formula & space group & system & functional & remark & formation energy with Fermi level at valence band top (charge +3) [eV] & formation energy with Fermi level at valence band top (charge +2) [eV] & formation energy with Fermi level at valence band top (charge +1) [eV] & formation energy with Fermi level at valence band top (charge 0) [eV] & formation energy with Fermi level at valence band top (charge -1) [eV] & formation energy with Fermi level at valence band top (charge -2) [eV] \\
\hline
ordered Mg0.25Zn0.75Se & P-43m & N at an interstitial site, ordered alloy, under the most favorable growth conditions for the defect, Δμ_N = -1.03 eV relative to the elemental phase & r2SCAN with HSE06 band edges & a lower state may be missing; not checked against measurements & 4.16 & 3.95 & 3.60 & 4.37 & 6.18 & 9.39 \\